Relaxed structures from a DFT study of an O vacancy near the interface of amorphous SiO2 on β-Ga2O3(-201)

They can include metastable forms and reference structures, such as a clean host or a free molecule. Learned potentials proposed many of the starting structures, and made any amorphous part.

A periodic cell (Ga60O155Si33, charge +2), relaxed in r2SCAN:
248
Lattice="10.5862 0 0 0.3246 10.5813 0 0 0 27.0751" pbc="T T T"
Ga 8.05 1.555 0.079
Ga 4.226 6.782 0.225
Ga 10.43 2.873 0.397
O 8.66 3.294 0.626
O 9.916 1.091 0.684
Ga 1.787 4.876 0.763
O 5.98 7.139 0.848
O 3.546 5.225 0.939
O 8.886 6.131 1.105
O 1.992 0.361 1.222
O 1.426 3.157 1.236
O 6.324 4.325 1.322
O 3.243 8.077 1.315
O 10.443 9.007 1.324
O 6.982 1.465 1.518
O 4.132 2.402 1.5
O 5.12 10.177 1.491
O 0.899 6.181 1.73
Ga 5.91 8.629 1.835
Ga 6.882 5.921 2.013
Ga 0.117 0.248 2.184
Ga 7.483 3.171 2.241
Ga 4.635 4.104 2.25
Ga 5.323 1.225 2.373
Ga 3.467 9.8 2.37
Ga 2.511 2.183 2.46
Ga 1.861 7.532 2.47
Ga 9.858 5.699 2.71
Ga 9.199 8.663 2.697
O 7.419 8.231 2.91
O 0.862 1.554 3.336
O 5.356 5.69 3.267
O 1.8 9.264 3.296
O 8.092 5.203 3.35
O 9.617 10.291 3.393
O 3.519 0.778 3.482
O 8.671 2.414 3.533
O 5.847 2.881 3.462
O 3.095 3.701 3.466
O 4.876 8.478 3.532
O 0.274 4.416 3.629
O 10.047 7.335 3.621
O 6.41 0.174 3.712
O 2.627 6.5 3.783
Ga 8.039 0.827 4.212
Ga 10.347 2.747 4.229
Ga 1.98 4.855 4.295
Ga 4.377 6.805 4.309
Ga 6.397 9.132 4.424
Ga 7.788 5.232 5.236
Ga 1.596 9.428 5.238
Ga 5.617 3.104 5.283
Ga 3.453 0.953 5.355
Ga 9.975 7.327 5.515
O 7.331 3.558 5.822
O 9.493 5.604 5.85
O 1.126 7.749 5.823
O 3.309 9.808 5.773
O 5.139 1.428 5.894
O 6.622 6.474 5.941
O 0.113 0.043 6.021
O 8.72 8.572 5.985
O 7.94 0.799 6.065
O 2.29 2.171 6.077
O 10.145 2.837 6.065
O 4.466 4.309 6.054
O 1.716 4.938 6.111
O 3.955 7.061 6.095
O 6.053 9.209 6.172
Ga 0.739 1.577 7.111
Ga 8.325 2.501 7.111
Ga 10.538 4.551 7.141
Ga 5.099 5.818 7.137
Ga 2.142 6.679 7.11
Ga 9.422 10.1 7.073
Ga 6.113 0.418 7.213
Ga 2.934 3.688 7.15
Ga 7.23 7.955 7.178
Ga 4.27 8.823 7.157
O 9.541 1.248 8.097
O 3.317 5.436 8.125
O 0.55 6.123 8.084
O 5.5 7.556 8.115
O 2.719 8.223 8.096
O 7.662 9.727 8.107
O 4.867 10.387 8.131
O 6.808 1.927 8.194
O 1.144 3.335 8.166
O 8.987 3.97 8.172
O 10.46 8.947 8.207
O 1.758 0.49 8.304
O 6.162 4.732 8.287
O 8.316 6.816 8.253
O 3.969 2.627 8.369
Ga 7.82 5.171 8.939
Ga 9.982 7.303 8.879
Ga 1.544 9.409 8.877
Ga 3.405 0.974 9.018
Ga 5.625 3.108 9.011
Ga 9.384 1.354 9.968
Ga 3.16 5.539 10.008
Ga 5.31 7.675 10.006
Ga 7.472 9.836 10.005
Ga 0.991 3.436 10.068
O 7.05 8.087 10.377
O 9.214 10.24 10.386
O 4.87 5.956 10.452
O 0.468 1.768 10.569
O 2.68 3.879 10.608
O 2.035 6.789 10.732
O 9.846 7.316 10.706
O 4.21 8.936 10.672
O 1.341 9.427 10.698
O 6 0.394 10.818
O 3.178 1.165 10.815
O 5.643 3.262 10.847
O 7.698 5.215 10.79
O 10.384 4.589 10.925
O 8.346 2.298 11.276
Ga 8.003 7.052 11.638
Ga 10.253 9.184 11.641
Ga 0.531 6.185 11.712
Ga 2.72 8.381 11.744
Ga 5.754 4.933 11.847
Ga 1.517 0.72 11.937
Ga 6.453 1.859 12.003
Ga 8.797 4.144 12.001
Ga 4.691 10.472 11.978
Ga 3.569 2.828 12.06
O 8.659 8.677 12.465
O 6.382 6.508 12.612
O 10.406 0.186 12.652
O 2.965 10.011 12.696
O 4.787 1.605 12.806
O 0.715 7.862 12.836
O 1.948 2.324 12.942
O 4.21 4.45 12.864
Ga 9.147 1.414 12.995
O 1.458 5.158 13.012
O 8.983 5.952 12.961
O 3.675 7.283 12.968
O 6.984 3.698 13.17
O 5.729 9.384 13.179
O 7.494 0.75 13.346
O 9.71 3.115 13.359
Ga 7.501 9.518 13.582
Ga 3.111 5.72 13.661
Ga 5.395 7.653 13.72
Ga 0.866 3.555 13.762
Si 8.424 6.566 14.448
O 7.395 7.845 14.539
Si 0.571 7.879 14.476
Si 6.979 3.86 14.84
O 0.866 9.379 14.947
O 1.687 6.852 15.056
O 9.794 7.213 15.059
O 7.788 5.247 15.173
O 4.788 7.226 15.374
O 7.649 2.534 15.505
O 5.485 3.954 15.496
O 0.728 4.203 15.463
O 9.221 0.371 15.587
O 3.139 5.139 15.663
Si 1.504 5.498 15.975
Si 0.454 10.436 16.093
O 1.097 1.152 16.265
Si 8.065 1.239 16.378
O 3.205 2.76 16.401
Si 4.165 4.053 16.407
Si 4.793 8.01 16.75
O 3.837 9.345 16.836
O 6.809 0.326 16.853
O 6.317 8.463 17.131
Si 2.071 1.998 17.276
O 0.944 5.956 17.387
O 0.469 9.56 17.439
O 8.859 1.675 17.706
O 4.458 4.521 17.934
O 4.185 7.092 17.961
Si 6.693 9.78 17.979
O 2.948 1.037 18.207
O 8.024 4.097 18.155
O 1.244 2.957 18.295
Si 3.75 10.096 18.285
O 9.096 6.385 18.667
Si 4.826 5.873 18.789
O 6.425 6.112 18.778
Si 10.718 6.26 18.76
O 5.31 10.131 18.809
Si 8.388 2.689 18.855
Si 0.943 9.2 18.947
O 7.94 9.514 18.993
Si 7.846 5.432 19.061
O 2.535 9.423 19.154
O 0.678 7.656 19.312
O 7.016 2.15 19.55
Si 0.568 3.43 19.702
O 0.491 5.043 19.744
O 9.661 2.813 19.843
O 10.49 10.082 19.846
O 4.258 5.86 20.308
Si 8.938 9.77 20.251
O 7.833 4.94 20.606
Si 6.876 1.518 21.046
O 1.377 3.014 21.02
O 8.03 0.407 21.12
O 5.419 0.862 21.316
O 9.017 8.523 21.298
O 3.244 10.253 21.749
Si 4.342 5.553 21.909
Si 7.246 4.315 21.98
O 7.277 2.7 22.071
Si 4.07 0.781 22.201
O 5.685 4.689 22.161
O 3.468 2.259 22.263
Si 2.27 3.318 22.323
O 2.976 4.771 22.331
O 0.803 8.787 22.508
Si 9.754 8.631 22.738
Si 2.095 9.731 22.821
O 4.483 6.846 22.894
O 8.229 4.886 23.124
O 1.165 0.533 23.386
O 9.206 9.975 23.505
O 9.312 7.313 23.578
O 4.462 0.423 23.734
O 1.342 3.091 23.679
O 2.954 9.079 24.029
Si 8.251 6.179 24.079
O 6.737 6.667 24.216
Si 5.203 7.124 24.34
Si 0.847 1.722 24.384
O 5.407 8.692 24.745
Si 4.271 9.806 24.665
O 9.871 1.529 24.795
Si 8.832 0.232 24.874
O 7.544 0.95 25.54
O 4.319 6.49 25.541
O 8.68 5.681 25.557
O 1.571 1.549 25.869
O 9.448 9.642 25.997
O 3.852 10.38 26.128
O 1.417 9.51 26.344
O 10.57 7.281 26.425
Si 2.06 0.19 26.645
O 0.231 4.693 26.724
Si 9.703 5.94 26.738
Si 10.602 8.85 26.751

A periodic cell (Ga60O155Si33), relaxed in r2SCAN:
248
Lattice="10.5862 0 0 0.3246 10.5813 0 0 0 27.0751" pbc="T T T"
Ga 4.174 6.892 0.324
Ga 7.845 0.458 0.389
Ga 10.249 2.845 0.657
Ga 1.777 4.767 0.693
O 9.727 1.064 0.843
O 3.53 5.217 0.854
O 5.894 7.342 0.892
O 1.42 3.029 1.124
O 8.978 6.556 1.081
Ga 6.633 9.059 1.077
O 2.057 0.323 1.226
O 10.663 8.882 1.289
O 6.941 1.686 1.401
O 6.323 4.537 1.429
O 3.036 8.036 1.355
O 4.122 2.417 1.472
O 9.092 3.875 1.577
O 5.194 10.12 1.553
O 0.854 5.988 1.7
Ga 4.588 4.133 2.208
Ga 0.148 0.091 2.265
Ga 5.323 1.241 2.325
Ga 7.449 3.275 2.288
Ga 6.633 6.193 2.258
Ga 2.49 2.112 2.413
Ga 9.113 8.393 2.439
Ga 3.583 9.609 2.395
Ga 1.55 7.525 2.458
Ga 9.729 5.443 2.56
O 7.302 8.082 2.926
O 0.796 1.522 3.314
O 5.136 5.735 3.343
O 1.711 9.303 3.319
O 9.504 10.068 3.253
O 5.801 2.928 3.445
O 3.009 3.693 3.403
O 7.978 5.359 3.437
O 3.496 0.759 3.455
O 10.124 7.24 3.496
O 6.37 0.168 3.656
O 8.554 2.303 3.652
O 4.556 8.549 3.687
O 0.169 4.372 3.751
O 2.38 6.524 3.806
Ga 8.039 0.644 4.181
Ga 10.251 2.679 4.217
Ga 6.217 9.087 4.199
Ga 1.881 4.815 4.262
Ga 4.106 6.876 4.284
Ga 1.57 9.418 5.218
Ga 3.435 0.941 5.301
Ga 5.614 3.092 5.26
Ga 7.791 5.225 5.278
Ga 9.988 7.289 5.364
O 3.24 9.843 5.847
O 5.114 1.422 5.876
O 7.306 3.554 5.865
O 9.48 5.619 5.915
O 1.082 7.767 5.88
O 0.077 0.032 6.005
O 6.604 6.415 6.016
O 8.768 8.503 6
O 6.055 9.17 6.049
O 7.917 0.719 6.056
O 2.277 2.146 6.079
O 10.115 2.803 6.087
O 4.457 4.267 6.075
O 1.703 4.914 6.118
O 3.884 7.03 6.12
Ga 9.418 10.039 7.041
Ga 6.123 0.359 7.109
Ga 0.725 1.551 7.086
Ga 8.322 2.46 7.081
Ga 2.922 3.665 7.125
Ga 10.533 4.532 7.13
Ga 5.085 5.79 7.108
Ga 2.12 6.663 7.108
Ga 7.223 7.928 7.086
Ga 4.265 8.801 7.108
O 9.525 1.21 8.088
O 3.304 5.409 8.13
O 0.559 6.081 8.137
O 5.482 7.554 8.09
O 2.725 8.198 8.126
O 7.64 9.676 8.074
O 4.886 10.353 8.108
O 6.802 1.872 8.175
O 1.129 3.308 8.167
O 8.976 3.936 8.192
O 1.73 0.484 8.324
O 6.124 4.718 8.321
O 8.27 6.817 8.291
O 10.439 8.951 8.255
O 3.946 2.61 8.379
Ga 9.959 7.28 8.838
Ga 7.801 5.15 8.912
Ga 1.543 9.386 8.863
Ga 3.408 0.938 8.974
Ga 5.624 3.06 8.971
Ga 9.364 1.341 9.929
Ga 7.441 9.826 9.943
Ga 0.973 3.422 10.043
Ga 3.149 5.526 9.983
Ga 5.289 7.677 9.952
O 7.011 8.099 10.411
O 9.164 10.249 10.412
O 4.843 5.974 10.472
O 0.429 1.768 10.587
O 2.652 3.878 10.619
O 9.837 7.308 10.691
O 4.202 8.923 10.681
O 1.335 9.425 10.698
O 5.989 0.373 10.814
O 3.168 1.143 10.788
O 5.629 3.241 10.829
O 7.678 5.202 10.787
O 2.044 6.772 10.762
O 10.376 4.575 10.933
O 8.332 2.291 11.264
Ga 7.994 7.041 11.611
Ga 10.237 9.171 11.609
Ga 0.514 6.179 11.693
Ga 2.714 8.368 11.744
Ga 5.756 4.926 11.806
Ga 1.506 0.694 11.903
Ga 6.438 1.843 11.979
Ga 3.564 2.8 12.013
Ga 8.788 4.137 11.988
Ga 4.683 10.452 11.954
O 8.67 8.645 12.476
O 6.387 6.476 12.636
O 10.4 0.163 12.651
O 2.958 10.001 12.694
O 4.777 1.586 12.792
O 4.217 4.42 12.843
O 0.713 7.855 12.832
Ga 9.141 1.405 12.922
O 1.947 2.303 12.929
O 1.438 5.154 13.017
O 8.982 5.944 12.952
O 3.669 7.283 13.003
O 6.986 3.683 13.171
O 5.715 9.375 13.185
O 7.495 0.746 13.342
O 9.7 3.099 13.352
Ga 7.494 9.513 13.543
Ga 3.112 5.685 13.599
Ga 0.86 3.534 13.736
Ga 5.4 7.638 13.723
Si 8.416 6.569 14.425
O 7.39 7.848 14.538
Si 0.563 7.877 14.465
Si 6.986 3.86 14.828
O 0.866 9.376 14.948
O 9.784 7.215 15.05
O 1.673 6.858 15.065
O 7.794 5.247 15.167
O 0.747 4.183 15.449
O 4.828 7.239 15.405
O 7.652 2.542 15.522
O 5.495 3.96 15.499
O 9.236 0.372 15.623
O 3.148 5.148 15.654
Si 1.508 5.491 15.952
Si 0.472 10.436 16.094
O 1.122 1.149 16.279
Si 8.085 1.255 16.392
O 3.223 2.778 16.426
Si 4.176 4.078 16.407
Si 4.839 8.027 16.77
O 6.831 0.349 16.894
O 3.889 9.369 16.85
O 6.361 8.479 17.172
Si 2.09 2.004 17.288
O 0.946 5.932 17.376
O 0.507 9.559 17.442
O 8.878 1.705 17.718
O 4.479 4.555 17.932
O 4.224 7.126 17.992
Si 6.729 9.8 18.017
O 2.973 1.048 18.22
O 8.042 4.12 18.191
O 1.259 2.954 18.315
Si 3.786 10.11 18.301
O 9.118 6.406 18.684
Si 4.849 5.893 18.811
O 6.45 6.124 18.822
Si 10.741 6.264 18.751
O 5.34 10.15 18.84
Si 8.407 2.706 18.875
Si 0.982 9.202 18.946
O 7.974 9.543 19.035
Si 7.875 5.452 19.102
O 2.573 9.426 19.16
O 0.719 7.655 19.297
O 7.044 2.165 19.58
Si 0.587 3.441 19.72
O 0.51 5.054 19.743
O 10.541 10.092 19.847
O 9.68 2.826 19.86
O 4.278 5.872 20.326
Si 8.994 9.795 20.281
O 7.888 4.973 20.649
O 1.381 3.044 21.046
O 8.115 0.451 21.14
Si 6.937 1.538 21.084
O 9.08 8.553 21.322
O 5.5 0.845 21.354
O 3.317 10.255 21.743
Si 4.374 5.57 21.935
Si 7.292 4.347 22.027
O 3.525 2.286 22.146
O 7.325 2.729 22.098
Si 4.118 0.805 22.197
O 5.724 4.709 22.164
Si 2.314 3.321 22.33
O 3.012 4.779 22.343
O 0.875 8.773 22.523
Si 9.818 8.647 22.772
Si 2.152 9.754 22.823
O 4.502 6.858 22.916
O 8.263 4.909 23.182
O 1.183 0.566 23.301
O 9.305 9.994 23.534
O 9.325 7.332 23.583
O 1.44 3.076 23.701
O 4.458 0.538 23.757
O 3.028 9.147 24.036
Si 8.269 6.213 24.14
O 6.735 6.644 24.238
Si 0.939 1.697 24.405
Si 5.223 7.18 24.367
O 5.527 8.772 24.591
Si 4.362 9.859 24.66
O 9.967 1.528 24.836
Si 8.954 0.225 24.935
O 8.7 5.802 25.628
O 4.307 6.697 25.591
O 7.636 0.777 25.651
O 1.759 1.453 25.797
O 9.686 9.606 26.002
O 4.034 10.339 26.172
O 0.223 7.222 26.319
O 1.626 9.47 26.294
Si 2.224 0.161 26.674
O 10.716 4.633 26.72
Si 10.849 8.773 26.715
Si 9.786 6.026 26.782

A periodic cell (Ga60O155Si33, charge +1, net moment 1 μB), relaxed in r2SCAN:
248
Lattice="10.5862 0 0 0.3246 10.5813 0 0 0 27.0751" pbc="T T T"
Ga 8.116 1.526 0.167
Ga 4.192 6.881 0.306
Ga 10.447 2.864 0.472
O 9.963 1.063 0.747
O 8.687 3.295 0.68
Ga 1.824 4.856 0.763
O 3.571 5.246 0.932
O 5.92 7.254 0.893
O 8.938 6.16 1.069
Ga 6.569 8.963 1.146
O 2.071 0.327 1.25
O 1.473 3.128 1.23
O 3.097 8.08 1.325
O 10.528 8.914 1.337
O 6.314 4.475 1.402
O 6.954 1.552 1.522
O 4.145 2.413 1.499
O 5.222 10.123 1.529
O 0.885 6.117 1.717
Ga 0.203 0.157 2.243
Ga 6.706 6.11 2.198
Ga 7.455 3.267 2.256
Ga 4.614 4.12 2.257
Ga 5.316 1.221 2.371
Ga 3.616 9.635 2.401
Ga 2.529 2.131 2.455
Ga 1.675 7.583 2.463
Ga 9.122 8.63 2.636
Ga 9.817 5.681 2.669
O 7.338 8.129 2.922
O 1.733 9.318 3.312
O 9.574 10.252 3.343
O 0.864 1.544 3.354
O 8.047 5.247 3.363
O 5.237 5.721 3.366
O 3.542 0.751 3.468
O 8.631 2.414 3.544
O 5.825 2.917 3.467
O 3.061 3.696 3.46
O 0.21 4.394 3.616
O 10.065 7.338 3.573
O 6.39 0.178 3.693
O 4.608 8.541 3.662
O 2.462 6.529 3.787
Ga 8.021 0.8 4.185
Ga 10.316 2.719 4.218
Ga 1.916 4.84 4.265
Ga 4.192 6.865 4.298
Ga 6.234 9.111 4.253
Ga 7.794 5.225 5.247
Ga 1.579 9.443 5.231
Ga 3.448 0.953 5.329
Ga 5.609 3.114 5.279
Ga 9.99 7.321 5.468
O 7.322 3.558 5.835
O 9.499 5.609 5.849
O 3.262 9.845 5.83
O 5.127 1.438 5.887
O 1.115 7.774 5.855
O 0.093 0.054 6.018
O 7.933 0.789 6.05
O 6.629 6.44 5.98
O 8.76 8.552 6.004
O 2.287 2.167 6.078
O 10.136 2.833 6.064
O 4.459 4.296 6.076
O 1.7 4.93 6.101
O 3.909 7.045 6.12
O 6.057 9.191 6.08
Ga 6.122 0.394 7.146
Ga 0.737 1.574 7.099
Ga 8.321 2.491 7.098
Ga 2.927 3.685 7.137
Ga 10.538 4.551 7.129
Ga 5.099 5.812 7.118
Ga 2.137 6.682 7.114
Ga 7.228 7.953 7.108
Ga 4.272 8.82 7.127
Ga 9.422 10.086 7.054
O 9.533 1.244 8.091
O 3.301 5.425 8.128
O 0.547 6.118 8.096
O 5.497 7.563 8.093
O 2.729 8.219 8.12
O 7.651 9.716 8.079
O 4.885 10.375 8.115
O 6.804 1.907 8.181
O 1.134 3.331 8.163
O 8.981 3.97 8.169
O 10.453 8.964 8.233
O 1.745 0.498 8.318
O 6.143 4.732 8.303
O 8.295 6.829 8.261
O 3.957 2.625 8.375
Ga 7.81 5.176 8.919
Ga 9.968 7.308 8.857
Ga 1.549 9.407 8.871
Ga 3.413 0.96 8.994
Ga 5.625 3.09 8.989
Ga 9.372 1.352 9.947
Ga 3.152 5.537 9.995
Ga 5.299 7.684 9.969
Ga 7.452 9.841 9.963
Ga 0.981 3.433 10.054
O 7.03 8.101 10.388
O 9.184 10.25 10.396
O 4.855 5.973 10.457
O 0.446 1.774 10.577
O 2.664 3.883 10.614
O 2.037 6.786 10.745
O 9.84 7.318 10.696
O 4.207 8.934 10.675
O 1.337 9.432 10.7
O 5.992 0.391 10.813
O 3.172 1.157 10.799
O 5.634 3.258 10.836
O 7.687 5.216 10.783
O 10.379 4.588 10.924
O 8.337 2.301 11.266
Ga 7.995 7.053 11.621
Ga 10.242 9.183 11.623
Ga 0.521 6.187 11.701
Ga 2.717 8.379 11.742
Ga 5.75 4.936 11.822
Ga 1.51 0.709 11.917
Ga 6.442 1.859 11.991
Ga 3.564 2.817 12.034
Ga 8.791 4.147 11.99
Ga 4.686 10.466 11.964
O 8.663 8.664 12.471
O 10.4 0.18 12.649
O 6.382 6.497 12.62
O 2.961 10.01 12.694
O 4.779 1.6 12.798
O 0.709 7.86 12.833
O 1.945 2.317 12.933
O 4.21 4.44 12.85
Ga 9.14 1.416 12.95
O 1.445 5.16 13.013
O 8.976 5.95 12.954
O 3.669 7.286 12.984
O 6.978 3.69 13.17
O 5.719 9.384 13.181
O 7.493 0.752 13.34
O 9.701 3.113 13.351
Ga 3.109 5.705 13.63
Ga 7.495 9.519 13.56
Ga 0.859 3.547 13.745
Ga 5.395 7.65 13.72
Si 8.412 6.567 14.435
O 7.388 7.849 14.537
Si 0.56 7.878 14.469
Si 6.973 3.857 14.834
O 0.856 9.379 14.945
O 1.675 6.858 15.062
O 9.783 7.211 15.054
O 7.78 5.247 15.167
O 4.801 7.233 15.386
O 7.642 2.535 15.513
O 5.481 3.951 15.501
O 0.729 4.195 15.453
O 9.214 0.364 15.608
O 3.137 5.141 15.654
Si 1.5 5.495 15.961
Si 0.45 10.432 16.095
O 1.093 1.148 16.28
Si 8.061 1.242 16.384
O 3.196 2.769 16.421
Si 4.159 4.062 16.408
Si 4.805 8.017 16.758
O 3.854 9.356 16.841
O 6.803 0.334 16.872
O 6.327 8.468 17.154
Si 2.065 1.998 17.29
O 0.945 5.938 17.383
O 0.478 9.549 17.438
O 8.849 1.678 17.717
O 4.452 4.537 17.935
O 4.188 7.108 17.973
Si 6.698 9.787 17.999
O 2.947 1.037 18.217
O 8.003 4.093 18.157
O 1.236 2.946 18.318
Si 3.756 10.098 18.293
Si 10.716 6.254 18.75
O 9.094 6.379 18.654
Si 4.822 5.884 18.798
O 6.423 6.119 18.786
O 5.312 10.136 18.827
Si 8.371 2.689 18.864
Si 0.951 9.192 18.944
O 7.945 9.527 19.015
Si 7.841 5.432 19.06
O 2.542 9.414 19.155
O 0.678 7.648 19.304
O 7.005 2.147 19.569
Si 0.553 3.43 19.718
O 0.482 5.044 19.744
O 9.643 2.82 19.849
O 10.507 10.08 19.845
O 4.259 5.871 20.319
Si 8.957 9.78 20.265
O 7.839 4.943 20.603
O 8.073 0.431 21.128
Si 6.895 1.516 21.071
O 1.338 3.029 21.053
O 9.031 8.543 21.318
O 5.46 0.824 21.363
O 3.274 10.225 21.752
Si 4.349 5.55 21.921
Si 7.256 4.322 21.982
O 7.294 2.708 22.083
O 5.69 4.678 22.147
Si 4.078 0.776 22.204
O 3.482 2.257 22.166
Si 2.282 3.306 22.326
O 2.985 4.762 22.333
O 0.816 8.773 22.526
Si 9.762 8.645 22.766
Si 2.113 9.72 22.829
O 4.499 6.825 22.921
O 8.234 4.91 23.115
O 1.18 0.534 23.352
O 9.241 9.998 23.534
O 9.28 7.336 23.592
O 1.413 3.062 23.709
O 4.405 0.489 23.768
O 2.975 9.081 24.039
Si 8.254 6.175 24.11
O 6.726 6.608 24.303
Si 0.926 1.687 24.419
Si 5.209 7.139 24.372
O 5.482 8.733 24.624
Si 4.301 9.806 24.662
Si 8.903 0.218 24.933
O 9.956 1.503 24.862
O 8.751 5.656 25.547
O 7.622 0.927 25.613
O 4.283 6.642 25.592
O 1.709 1.48 25.852
O 9.523 9.596 26.013
O 3.937 10.283 26.17
O 1.478 9.492 26.347
O 10.663 7.24 26.381
Si 2.147 0.14 26.688
O 0.268 4.646 26.714
Si 9.768 5.919 26.739
Si 10.684 8.798 26.757
